First-principles data

| Formula | System | Theory | Remark | Result |
|---|---|---|---|---|
| the reaction cyclo[C(CH3)CH2CH2CHCHCH]* → cyclo[C(CH3)CH2CHCHCHCH]* + H* on Mo(110) | - | RPBE//rev-vdW-DF2 | not checked against measurements | reaction energy with each species adsorbed separately -0.44 eV |
| bare Ru(0001) | reaction Ru(tmm)(CO)3 → Ru(tmm)(CO)2* + CO* (Ru(tmm)(CO)3 = tricarbonyl(trimethylenemethane)ruthenium) at a full inhibitor layer of C6H6 (bound by C6H6 → C6H6*; 2.5 per nm²), 1.57 nm² cell | optB88-vdW//r2SCAN+rVV10 | not checked against measurements; includes a rearrangement of the surface; the inhibitors move aside, over an unknown barrier | reaction energy to the adsorbed products, relative to the separated reactants -2.29 eV |